Crystal; Space group; System; Theory; Remark; Result
Cr3Au5; Cmmm; under 6 GPa; HSE06; not the ground state; atomic volume 16.6 A^3/atom
YLuTi2O6; P-3m1; with the lattice vectors of YLuAl2O6; PBEsol; -; "R at 589 nm 22.23 %; n at 589 nm 1.319; absorption index k at 589 nm 1.186; n at 193 nm 2.433; absorption index k at 193 nm 0.752"
VAu3; Pm-3m; -; SOGGA; -; atomic volume 16.4 A^3/atom
Zn2CrAl3O8; R-3m; -; MS-B86bl; -; largest single-site spin moment (m_max) 2.871 μB